Simulation summary

Q: What does PBEsol on HSE06 geometries give for N on O's site next to a vacancy of Al in theta-Al2O3 in C2/m (charge +1, spin 1/2, on the Al site with 4 O at a mean 1.77 Å and the O site with 3 Al at a mean 1.83 Å, about C1 symmetry, nucleus: O with 1 N at 1.20 Å and 2 Al at 2.00 to 2.07 Å, 1.2 Å from the atom with the most spin)?
A: The isotropic ¹⁷O HFCC is 2.39 MHz, the uniaxial hyperfine constant b of the oxygen-17 nucleus (A∥ = a + 2b) is -30.9 MHz and the N↑ − N↓ in the atom's Voronoi cell is 0.170 electrons.

Task: estimate the PBEsol on HSE06 geometries result for a Mg atom occupying a Hf lattice site next to a vacancy on the O sublattice in HfZrO4 in Pc, monoclinic (polar orthorhombic phase, Hf and Zr in alternate (001) planes, charge -1, spin 1/2, on the O site with 2 Hf and 1 Zr at a mean 2.11 Å, about C1 symmetry, nucleus: O with 2 Hf at 2.12 to 2.24 Å and 2 Zr at 2.15 to 2.23 Å, 2.23 Å from the atom with the most spin).
Answer: isotropic ¹⁷O HFCC -10.8 MHz, uniaxial hyperfine constant b of the oxygen-17 nucleus (A∥ = a + 2b) -1.25 MHz, ¹⁷O CQ -1.33 MHz and N↑ − N↓ in the atom's Voronoi cell 0.011 electrons

Task: estimate the HSE06 result for S on O's site in wurtzite ZnO in P63mc (charge +1, spin 1/2, about C1 symmetry, nucleus: O with 4 Zn at 1.94 to 2.00 Å, 3.27 Å from the atom with the most spin, mean of 2 alike) (remark: this charge is never the stable one; not fully relaxed; probably depends on the cell's size; sensitive to the k-mesh).
Answer: isotropic ¹⁷O HFCC -8.42 MHz, uniaxial hyperfine constant b of the oxygen-17 nucleus (A∥ = a + 2b) -14.2 MHz, ¹⁷O CQ -1.13 MHz, nuclear quadrupole coupling asymmetry η 0.85, N↑ − N↓ in the atom's Voronoi cell 0.082 electrons and integrated s spin density inside the atomic PAW sphere 0.002 electrons

Task: estimate the PBEsol on HSE06 geometries result for a Pb atom occupying a Zr lattice site in baddeleyite (ZrO2) (charge -1, spin 1/2, about C1 symmetry, nucleus: O with 2 Zr at 2.03 to 2.06 Å and 1 Pb at 2.30 Å, 2.3 Å from the atom with the most spin) (remark: this charge is never the stable one).
Answer: isotropic ¹⁷O HFCC -15.6 MHz, uniaxial hyperfine constant b of the oxygen-17 nucleus (A∥ = a + 2b) -9.26 MHz and N↑ − N↓ in the atom's Voronoi cell 0.062 electrons

Q: What does PBEsol on HSE06 geometries give for a Pt atom occupying a Ti lattice site in antiferrodistortive SrTiO3 (charge -1, spin 1/2, about C1 symmetry, nucleus: O with 1 Ti at 1.81 Å, 1 Pt at 2.17 Å and 3 Sr at 2.53 to 2.91 Å, 2.17 Å from the atom with the most spin) (remark: some of the distortion may be the host's own)?
A: The isotropic ¹⁷O HFCC is -111 MHz, the uniaxial hyperfine constant b of the oxygen-17 nucleus (A∥ = a + 2b) is -16.3 MHz, the ¹⁷O CQ is -3.70 MHz and the N↑ − N↓ in the atom's Voronoi cell is 0.114 electrons.

Task: estimate the DD-PBE0 on HSE06 geometries result for a Ti atom occupying a Hf lattice site next to the O self-interstitial in m-HfO2 (charge +1, spin 1/2, about C1 symmetry, nucleus: O with 2 Hf at 2.05 to 2.07 Å and 1 Ti at 2.08 Å, 3.19 Å from the atom with the most spin).
Answer: isotropic ¹⁷O HFCC -3.75 MHz, uniaxial hyperfine constant b of the oxygen-17 nucleus (A∥ = a + 2b) -2.59 MHz and N↑ − N↓ in the atom's Voronoi cell 0.014 electrons

Q: What does PBEsol on HSE06 geometries give for Ru on Ti's site in rutile TiO2 in P42/mnm (charge +3, spin 1/2, about Cs symmetry, nucleus: O with 3 Ti at 1.84 to 2.01 Å, 4.6 Å from the atom with the most spin, mean of 4 alike)?
A: The isotropic ¹⁷O HFCC is -1.17 MHz, the uniaxial hyperfine constant b of the oxygen-17 nucleus (A∥ = a + 2b) is -0.68 MHz, the ¹⁷O CQ is 1.14 MHz and the N↑ − N↓ in the atom's Voronoi cell is 0.003 electrons.

Q: What does DD-PBE0 on HSE06 geometries give for an Al atom occupying a Si lattice site next to Na in an interstitial position in α-quartz SiO2 in P3221, trigonal (charge -1, spin 1/2, about C1 symmetry, nucleus: O with 2 Si at 1.59 to 1.73 Å and 1 Na at 2.43 Å, 1.73 Å from the atom with the most spin) (remark: this charge is never the stable one)?
A: The isotropic ¹⁷O HFCC is -24.3 MHz, the uniaxial hyperfine constant b of the oxygen-17 nucleus (A∥ = a + 2b) is -2.66 MHz, the ¹⁷O CQ is -5.18 MHz and the N↑ − N↓ in the atom's Voronoi cell is 0.021 electrons.

Task: estimate the r²SCAN on HSE06 geometries result for a Ga atom occupying a Ge lattice site in argutite (GeO2) (charge 0, spin 1/2, about Cs symmetry, nucleus: O with 3 Ge at 1.89 to 1.90 Å, 2.64 Å from the atom with the most spin, mean of 2 alike) (remark: in a test radical the isotropic part was over 25% off the all-electron value).
Answer: isotropic ¹⁷O HFCC -4.24 MHz and uniaxial hyperfine constant b of the oxygen-17 nucleus (A∥ = a + 2b) -6.58 MHz

Task: estimate the r²SCAN on HSE06 geometries result for Zr on Ga's site next to interstitial O in β-Ga2O3 in C2/m (charge 0, spin 1/2, on the Ga site with 6 O at a mean 2.00 Å, about C1 symmetry, nucleus: O with 3 Ga at 1.81 to 1.97 Å, 4.41 Å from the atom with the most spin) (remark: this charge is never the stable one; in a test radical the isotropic part was over 25% off the all-electron value).
Answer: isotropic ¹⁷O HFCC -16.4 MHz and uniaxial hyperfine constant b of the oxygen-17 nucleus (A∥ = a + 2b) -5.46 MHz

Q: What does PBEsol on HSE06 geometries give for an Al atom occupying a Si lattice site next to a vacancy on the O sublattice in zircon-type ZrSiO4 (charge 0, spin 1/2, about Cs symmetry, nucleus: O with 1 Al at 1.71 Å and 2 Zr at 2.12 to 2.14 Å, 1.71 Å from the atom with the most spin)?
A: The isotropic ¹⁷O HFCC is -26.5 MHz, the uniaxial hyperfine constant b of the oxygen-17 nucleus (A∥ = a + 2b) is -7.97 MHz and the N↑ − N↓ in the atom's Voronoi cell is 0.055 electrons.

Q: What does PBEsol on HSE06 geometries give for N on O's site next to a vacancy of O in hexagonal La2O3 in P-3m1 (charge 0, spin 1/2, on the O site with 6 La at a mean 2.73 Å and the O site with 4 La at a mean 2.39 Å, about Cs symmetry, nucleus: O with 4 La at 2.30 to 2.45 Å, 2.3 Å from the atom with the most spin)?
A: The isotropic ¹⁷O HFCC is -4.94 MHz, the uniaxial hyperfine constant b of the oxygen-17 nucleus (A∥ = a + 2b) is -0.63 MHz, the ¹⁷O CQ is -0.44 MHz and the N↑ − N↓ in the atom's Voronoi cell is 0.005 electrons.

Task: estimate the DD-PBE0 on HSE06 geometries result for Li on Mg's site next to Na on Mg's site in MgO in Fm-3m (charge -1, spin 1/2, about Cs symmetry, nucleus: O with 4 Mg at 2.03 to 2.16 Å and 1 Na at 2.26 Å, with the most spin) (remark: HSE06, which gave the structure, may spread the hole too far).
Answer: isotropic ¹⁷O HFCC -41.3 MHz, uniaxial hyperfine constant b of the oxygen-17 nucleus (A∥ = a + 2b) -119 MHz, ¹⁷O CQ -15.5 MHz and N↑ − N↓ in the atom's Voronoi cell 0.787 electrons

Q: What does r²SCAN on HSE06 geometries give for a Si-on-Hf antisite next to a vacancy on the O sublattice in hafnon (HfSiO4) (charge -1, spin 1/2, about C1 symmetry, nucleus: O with 1 Si at 1.60 Å and 1 Hf at 2.06 Å, 2.42 Å from the atom with the most spin) (remark: in a test radical the isotropic part was over 25% off the all-electron value)?
A: The isotropic ¹⁷O HFCC is -34.7 MHz and the uniaxial hyperfine constant b of the oxygen-17 nucleus (A∥ = a + 2b) is -4.87 MHz.

Task: estimate the DD-PBE0 on HSE06 geometries result for Ga on As's site next to O on As's site in zinc-blende GaAs in F-43m (charge 0, spin 1/2, about C1 symmetry, nucleus: O with 3 Ga at 1.98 to 2.03 Å, part of the defect, 3.97 Å from the atom with the most spin).
Answer: isotropic ¹⁷O HFCC 2.46 MHz, uniaxial hyperfine constant b of the oxygen-17 nucleus (A∥ = a + 2b) 0.23 MHz, ¹⁷O CQ 6.20 MHz and N↑ − N↓ in the atom's Voronoi cell -0.001 electrons

Task: estimate the HSE06 result for a Hf atom occupying an Y lattice site next to a vacancy on the O sublattice in cubic Y2O3 in Ia-3, cubic (charge 0, spin 1/2, on the Y site with 6 O at a mean 2.28 Å, about C1 symmetry, nucleus: O with 4 Y at 2.22 to 2.29 Å, 4.28 Å from the atom with the most spin).
Answer: isotropic ¹⁷O HFCC -13.6 MHz, uniaxial hyperfine constant b of the oxygen-17 nucleus (A∥ = a + 2b) -2.83 MHz, ¹⁷O CQ -0.80 MHz, nuclear quadrupole coupling asymmetry η 0.52, N↑ − N↓ in the atom's Voronoi cell 0.053 electrons and integrated s spin density inside the atomic PAW sphere 0.002 electrons

Q: What does DD-PBE0 on HSE06 geometries give for N on Ge's site next to interstitial O in diamond-cubic Ge in Fd-3m (at the measured lattice, charge 0, spin 1/2, about C1 symmetry, nucleus: O with 2 Ge at 1.77 to 1.80 Å, part of the defect, 3.48 Å from the atom with the most spin) (remark: rough, as it's sensitive to the k-mesh)?
A: The isotropic ¹⁷O HFCC is -3.28 MHz and the uniaxial hyperfine constant b of the oxygen-17 nucleus (A∥ = a + 2b) is -0.76 MHz.